- Al6 Au3 Cu1 Ni2 Pd6 (Amm2), (001) surface plane: r²SCAN adsorption energy of H by r2SCAN -0.04 eV, adsorption energy of O by r2SCAN 1.53 eV, adsorption energy of H less that of O by r2SCAN -1.57 eV
- ordered MgBe3Te3.5Se0.5 (P-4m2): r2SCAN+rVV10 net moment 0.00 μB/atom
- Sc2(CN2)3 (scandium carbodiimide) (R-3c): r²SCAN energy of formation -0.87 eV/atom
- Al1 Li1 Ni7 O16 Zn7 (R3m): r2SCAN+U largest atomic moment 1.68 μB, magnetisation 0.08 T, lead of parallel spins over the best other order -6 meV per magnetic atom
- IrBe (P-6m2): r²SCAN calculated band gap 0.00 eV
- Co1 Pd1 Pt2 (P4/mmm): r²SCAN energy of formation -0.13 eV/atom
- Ti2Mo5Bi2 (I4/mmm), (001) surface: rev-vdW-DF2 surface energy 0.28 J/m2
- Cs1 Li1 Na1 Sb1 (Pmn21): r2SCAN+rVV10 calculated least direct gap 1.10 eV
- In1 Pt2 Zr1 (P63/mmc): r²SCAN energy of formation -0.96 eV/atom
- siliceous ferrierite (silica) (Immm): r²SCAN energy of formation -3.00 eV/atom; vs experimental value: SiO2 (phase not stated): formation enthalpy -910.9 kJ/mol (298 K)
- Ag13 Ga7 I1 In7 O28 (P3): r2SCANh energy of formation -1.28 eV/atom
- La2Pt6Si (P4mm): DFT-LDA bulk modulus 176 GPa
- Ni2Pd13 (P-1): r²SCAN net moment 0.45 μB/atom
- Heusler Co2MnGe: r²SCAN density 8.87 g/cm³, energy above competing phases -44 meV/atom, cohesive energy 4.41 eV/atom, states at Fermi level 0.31 per eV per atom
- Ca4 Ge6 Ir7 (Im-3m): r²SCAN net moment 0.00 μB/atom
- Li3Ca2PN4 (P21/m): an estimate of Ce³⁺'s light (r2SCAN+U ΔSCF and a learned potential's force constants) (remark: in a strongly distorted host) estimated Stokes shift of Ce³⁺ 0.55 eV, estimated width of each of Ce³⁺'s two emission bands at 300 K 309 meV
- As2 K1 Sb1 Sc4 Te2 (R-3m): r²SCAN surface energy of the lowest termination of the easiest face 0.52 J/m², work function of the lowest termination of the easiest face 1.32 eV
- Au2 Be1 Mg3 Pt3 (P-62m): r²SCAN volume 15.3 Å³/atom
- Ge1 Sc2 Se1 (R-3m): HSE density 4.80 g/cm³, energy above competing phases 4 meV/atom
- B3 Fe1 W3 (Cmcm): r²SCAN density 14.70 g/cm³, energy above competing phases 5 meV/atom, cohesive energy 7.10 eV/atom, states at Fermi level 0.37 per eV per atom
- Na22 S31 Sb7 (P2): r²SCAN energy of formation -0.89 eV/atom
- Ge3 Se1 Te2 (P-3m1), (10-11) surface plane: r2SCAN+rVV10 (remark: perhaps lowered by a distortion) surface energy 0.37 J/m2
- Cs4Li3TaAs4 (I-42m): G₀W₀@r2SCAN calculated band gap by G0W0 2.19 eV
- Al2 Rh1 Zn1 (P63/mmc): r²SCAN density 6.10 g/cm³, energy above competing phases 71 meV/atom, cohesive energy 4.11 eV/atom, states at Fermi level 0.27 per eV per atom
- Fe1 Sb1 Zr1 (F-43m): r²SCAN density 7.59 g/cm³, energy above competing phases 118 meV/atom, cohesive energy 4.71 eV/atom, states at Fermi level 0.38 per eV per atom
- P1 Te2 V2 (R-3m): r2SCAN+rVV10 density 6.05 g/cm³, energy above competing phases 102 meV/atom, cohesive energy 4.28 eV/atom, states at Fermi level 0.40 per eV per atom
- Cl24 Li6 Na1 Pb8 (P-1): HSEsol energy of formation -1.43 eV/atom
- Ge1 La1 Sc1 (Pnma): r²SCAN shear modulus 42 GPa, Young's modulus 103 GPa
- ordered Mg0.8Zn0.2O (Immm): HSE calculated least direct gap 5.46 eV, density 4.30 g/cm³, energy above competing phases 24 meV/atom
- rhombohedral LaAlO3 (R-3c), ion: Cu, by: interstitial, directions: 1: a search for hops corrected in HSE06 (with a learned potential, which alone relaxed some or all structures) (remark: here with no correction for the supercell's size) migration barrier for interstitial Cu along the easiest path, by HSE06 1.06 eV
- La4PdCu2Si3HCl (R3m): r²SCAN bulk modulus 66 GPa
- Nb2 S4 Sn1 Tl1 (P-3m1), (0001) surface plane: GGA-PBEsol work function 5.98 eV